DFT results

a-InGaZnO (In:Ga:Zn = 1:3:2), Ga atom (neighbours O at 1.82, 1.85 and 1.86 Å; nearest metal Ga at 3.04 Å; 1.83 Å from the defect) with the most spin in its sphere at an O vacancy with one H 3.6 Å away (charge 0; as H on metal; the missing O was bonded to 1 Ga and 3 Zn; the metals nearest to the vacant site are Zn at 1.4 Å, Ga at 1.8 Å, Ga at 3.2 Å, Zn at 3.4 Å and Ga at 3.6 Å) | r²SCAN (remark: not checked against measurements; a learned potential made the glass; this method's Ga and In couplings were 30 to 70% too small in two measured radicals; the isotropic part lacks core polarization; this form is never the stable one in HSE06) | isotropic hyperfine parameter for ⁶⁹Ga: 1575 MHz | ⁶⁹Ga hyperfine tensor eigenvalue closest to zero: 1506 MHz | ⁶⁹Ga HFC tensor principal value of intermediate magnitude: 1510 MHz | principal ⁶⁹Ga HFCC (largest in magnitude): 1709 MHz
reaction Pt(CH3)2(CO)2* → Pt(CH2)(CH3)(CO)2* + H* on Si-terminated PtSi(011) (axes b < a < c) precovered with 2.5 H per nm², surface cell area 1.58 nm² | rev-vdW-DF2 (remark: this method missed its lab check on clean surfaces' barriers) | saddle-point energy with respect to the gaseous reactant: 0.01 eV | change in apparent activation energy relative to the clean surface, both measured from the gas phase: 0.70 eV
amorphous In-Zn oxide (In:Zn = 2:1), O atom (bonded to 4 In; 3.46 Å from the defect) (the lower in shift of 2 such) at an O vacancy (charge 0; the missing O was bonded to 2 In and 1 Zn; nearest metals In at 1.5 Å, In at 1.9 Å, Zn at 2.1 Å, Zn at 3.6 Å and In at 3.6 Å) | r²SCAN (remark: not checked against measurements; a learned potential made the glass; includes a lasting rearrangement of the glass; with the core hole its sign may differ) | O 1s binding energy shift in the initial-state approximation, relative to the O mean in the pristine film: 0.25 eV | initial-state O 1s core-level binding energy shift relative to the same atom in the defect-free structure: -0.09 eV
the aqueous cleavage of the Ge-Si bond of GeH2-Si on an edge of a ten-atom cage cut from silicon and capped with H, as on a (100) face, with Si elsewhere (a cluster model of SiGe) by OH⁻, 3 further explicit waters, etchant at 1 mol/L, direct path with no adduct | ωB97M-V/SMD//B3LYP-D4 (remark: this method missed its lab check; the change with temperature is unreliable; ωB97M-V's barriers for Ge and SiGe are far above those from measured etch rates) | ΔG‡ at 80 °C (maximum rise in G from the reactants or any prior minimum): 127.0 kJ mol⁻¹ | log10 of the reaction rate per bond in 1/s from the Eyring equation at 80 °C with 1 M etchant: -5.9
non-crystalline HfO2 layer over a non-crystalline InGa3Zn2O8 underlayer, Hf atom (bonded to 6 O at 2.02 to 2.32 Å and 2 F at 2.14 to 2.50 Å; bonded to the added F; 0.2 Å into the amorphous HfO2 from the interface) at an O vacancy with added 2 F (charge 0; 0.2 Å into the amorphous HfO2 from the interface) in a stack | PBEsol ΔSCF on HSE06 geometries (remark: atoms' shifts narrowly missed their lab check; one small model of the interface; includes a wider rearrangement of the stack; a lower structure may be missing; the frozen core made Hf's shifts 21% too large in test molecules) | Hf 4f CLS vs. the same atom with the defect absent: 0.43 eV | ΔEB^initial(Hf 4f) vs. the same atom without the defect: 0.41 eV | final-state term of ΔEB(Hf 4f) relative to the same atom in the defect-free model: 0.02 eV
alpha-Al2O3 (space group R-3c), P on Al's site, charge -4, C1 symmetry | PBEsol at r²SCAN's lattice | d_min(P–O) at the defect: 1.833 Å
N2H4* → 2 NH2* at an Ir(111) surface covered beforehand by 1.9 (EtCp) per square nanometre, surface cell area 1.61 nm² | RPBE//rev-vdW-DF2 (remark: not checked against measurements) | reaction energy with each species adsorbed separately: -0.28 eV
CH2OH(a) → CH2(a) + OH(a), CoSi2(110), Co/Si termination | RPBE//rev-vdW-DF2 | barrier height from the adsorbed reactant to the transition state: 0.44 eV
layer of atomic F on the Mo/Si-terminated tetragonal MoSi2(110) surface, 9.3 F atoms per nm² | rev-vdW-DF2 (remark: this method missed its lab check on pure metals; metastable, as a structure with a displaced host atom lies lower) | per-F average adsorption energy relative to gaseous HF minus one-half gaseous H2, negative if exothermic: -0.83 eV
(10-10) surface of wurtzite (P63mc) GaN, at a water chemical potential of -1.0 eV relative to the isolated molecule at 0 K, lowest termination found | r²SCAN+rVV10 (remark: this method missed its lab check) | surface energy per unit area: 0.54 J/m2
monoclinic HfO2 (space group P21/c), Lu on Hf's site next to Sn on Hf's site, charge +1, spin 1, about C1 symmetry, nucleus: Lu with 7 O at 2.19 to 2.38 Å, part of the defect, 2.23 Å from the atom with the most spin | DD-PBE0 on HSE06 geometries (remark: the isotropic part lacks core polarization) | A_iso(¹⁷⁵Lu): 5.59 MHz | anisotropic ¹⁷⁵Lu hyperfine constant b (A∥ = a + 2b): 7.04 MHz
(2×1)-reconstructed Si(100) surface with each dimer capped by one NH2 and one H and all NH2 on the same side of the row, band of the Si-N stretch of NH bonded to Hf and Si (one mode per cell) at the reacting site after the step N-H* + HfCl4 → N-HfCl3* + HCl, cell area 1.2 nm² | r²SCAN+rVV10 (remark: not checked against measurements; the product may have lower forms) | integrated IR absorption intensity per cell, polarised along the surface normal: 69 km/mol
reconstructed NH2,NH-terminated amorphous Si3N4 after addition of HCl at 6.9 per nm², recoil ejection of SiCl2 from the surface, recoil group: whole SiCl2, direction: outward normal, Si-N bonds to surface: 2, depth of group's Si below highest atom: 4.09 Å, cell: 1.16 nm², temperature: 0 K | HSE06 on r²SCAN geometries (remark: not checked against measurements; a learned potential made the glass) | unrelaxed binding energy of SiCl2 (cost of removal as a neutral unit, all atoms fixed): 8.19 eV
oxygen vacancy with an added nitrogen atom near the interface of Al2SiO5 deposited on GaN(0001), interface 1 between GaN (Ga face, (0001)) and amorphous Al2SiO5, 0.8 Å into the Al2SiO5 | TASK (remark: one site in one model; the same calculation in HSE06 missed its lab check) | Fermi level position above the GaN VBM where the stable charge state changes between +2 and 0: 0.61 eV | Fermi level position above the GaN VBM where the stable charge state changes between 0 and -1: 1.67 eV
wurtzite zinc(II) oxide, substitutional Co impurity at the Zn site (CoZn), M_tot = 4 μ_B at q = +1, M_tot = 3 μ_B at q = 0 | HSE (remark: such barriers missed their lab check, and real ones can be far lower) | classical e⁻ capture barrier (CCD curve crossing, q_initial = +1): 0.09 eV | activation barrier for capture of an electron at charge +1, Marcus model: 0.09 eV | non-radiative hole-capture barrier by Marcus theory, starting from charge state 0: 0.01 eV
a-In-Ga-O (cation ratio In:Ga = 2:1), O atom (bonded to 2 In and 1 Ga; 2.69 Å from the defect) at an O vacancy holding two H (charge +2; as one H on metal and a hydroxyl; the missing O was bonded to 4 In; nearest metals In at 2.1 Å, In at 2.2 Å, In at 2.5 Å, In at 2.6 Å and Ga at 3.6 Å) | r²SCAN (remark: not checked against measurements; a learned potential made the glass; without the cell's charged background, about 0.2 eV higher per unit of positive charge; with the core hole its sign may differ) | O 1s binding energy shift in the initial-state approximation, relative to the O mean in the pristine film: 0.19 eV | initial-state O 1s core-level binding energy shift relative to the same atom in the defect-free structure: 0.50 eV
Si2N2O in non-crystalline form, reaction Si-N + H2S → Si-SH + H-N of one molecule with one Si-N bond, one representative 1.69 Å bond, attacked Si coordinated by 3 N and 1 O, leaving N by 3 Si at 121° and 139° to that bond | r²SCAN on r²SCAN+rVV10 geometries (remark: barely checked against measurements; a learned potential made the glass; other bonds change too; probably about 0.2 eV too low, to judge by coupled cluster on molecules; the attacked bond doesn't fully break) | TS energy (relative to the isolated molecule and bare glass): 3.82 eV | energy barrier relative to the most stable pre-reaction complex at the bond: 0.57 eV
the gas-phase protolysis Sn(CH3)(OH)3 + H2O → Sn(OH)4 + CH4 | r²SCAN-D4//ωB97X-D3(BJ) | enthalpy of reaction at 298 K: -33.0 kJ mol⁻¹
amorphous Ga2O3, O atom (bonded to 3 Ga; 3.80 Å from the defect) at an O vacancy holding one H (charge -1; as H on metal; the missing O was bonded to 3 Ga; nearest metals Ga at 1.5 Å, Ga at 1.7 Å, Ga at 2.0 Å, Ga at 3.1 Å and Ga at 3.3 Å) | r²SCAN (remark: not checked against measurements; a learned potential made the glass; metals trap two of the electrons; without the cell's charged background, about 0.2 eV higher per unit of positive charge; with the core hole its sign may differ) | O 1s binding energy shift in the initial-state approximation, relative to the O mean in the pristine film: -0.43 eV | initial-state O 1s core-level binding energy shift relative to the same atom in the defect-free structure: -0.08 eV
pristine Rh(111), ordered monolayer of the alcohol C12H26O (R-OH → RO* + ½ H2, R = dodecyl) | rev-vdW-DF2 (remark: not checked against measurements; a small difference, which magnifies errors) | ΔE_rxn per additional molecule for a coverage change from 4.02 to 4.60 nm⁻² (exothermic if negative): -1.0 eV | ΔE_rxn per additional molecule for a coverage change from 4.60 to 5.36 nm⁻² (exothermic if negative): -0.4 eV
wurtzite AlN (space group P63mc), Pd on Al's site, charge -1, spin 1, about Cs symmetry, nucleus: Al with 4 N at 1.85 to 1.91 Å, 3.09 Å from the atom with the most spin, mean of 2 alike | HSE (remark: the isotropic part lacks core polarization) | principal ²⁷Al hyperfine coupling of smallest magnitude: -2.70 MHz | aluminum-27 A-tensor principal value ranked second by magnitude: -3.71 MHz | aluminum-27 A-tensor principal value with the largest magnitude: -4.26 MHz
single Ni adatom on monolayer h-BN under 3% of biaxial tension | r²SCAN+rVV10 (remark: this method missed its lab check on metal adatoms) | adsorption energy referenced to the isolated gas-phase atom (negative if bound): -0.878 eV
amorphous In-Ga-Zn oxide (In:Ga:Zn = 5:1:6), O atom (neighbours Zn at 1.93 Å (which has 4 O), In at 2.13 Å (6 O), In at 2.20 Å (5 O); 2.59 Å from the defect) at interstitial H (charge -1; as H on metal; nearest metals In at 1.9 Å, In at 2.1 Å, Zn at 2.7 Å, Zn at 2.9 Å and In at 3.1 Å) | LAK on r²SCAN geometries (remark: such values missed their lab check; a learned potential made the glass; usually not the lowest form at this charge) | ¹⁷O C_Q: 2.12 MHz | quadrupolar asymmetry: 0.48
amorphous Ga-Zn oxide (Ga:Zn = 2:1), Zn atom (bonded to 4 O; 2.47 Å from the defect) at interstitial H (charge +1; as a hydroxyl; nearest metals Ga at 2.4 Å, Ga at 2.5 Å, Zn at 2.5 Å, Ga at 2.6 Å and Ga at 3.4 Å) | r²SCAN (remark: such values missed their lab check; a learned potential made the glass; includes a lasting rearrangement of the glass) | ⁶⁷Zn C_Q: -16.9 MHz | quadrupolar asymmetry: 0.53